| crystal | symmetry | theory | result |
|---|---|---|---|
| Ni3Ba2 | #164 | r2SCAN+rVV10 | bare plasma frequency ωpl 2.70 eV; Fermi velocity vF (rms) 3.17 ×10⁵ m/s; figure of merit ρ0λ 24.7 ×10⁻¹⁶ Ω m²; smallest intraband plasma frequency 1.99 eV; maximum plasma frequency 2.99 eV; ρλ along the most favorable axis 20.3 ×10⁻¹⁶ Ω m² |
| CaMgPtIn | Cmc21 | DFT-r2SCAN | real part of the dielectric function at 633 nm -8.2; imaginary dielectric function ε2(633 nm) 12 |